With r2SCAN, we obtain for Ba3Pu2O5S2 (Cmcm) a cohesion energy of 5.77 eV/atom and a crystallographic density D_x of 7.02 g cm⁻³.

With r2SCAN + SOC, we obtain for Fe1 Ni1 Si2 Zr1 (I4̄m2) a magnetic anisotropy constant K of 0.089 MJ/m³ and a MCA energy of 0.038 meV per magnetic atom.